DFT results

[LAK on r2SCAN geometries] amorphous Ga-Zn oxide (Ga:Zn = 1:1), O atom (neighbours Ga at 1.85 Å (which has 4 O), Zn at 1.89 Å (4 O), Zn at 1.98 Å (4 O), Ga at 2.17 Å (5 O); 2.5 Å from the defect) at interstitial H (charge -1; as H on metal; nearest metals Ga at 1.6 Å, Zn at 2.2 Å, Ga at 2.5 Å, Zn at 2.9 Å and Zn at 3.0 Å) (remark: such values missed their lab check; a learned potential made the glass; usually not the lowest form at this charge): quadrupole coupling C_Q of ¹⁷O = -1.99 MHz, field-gradient asymmetry η = 0.60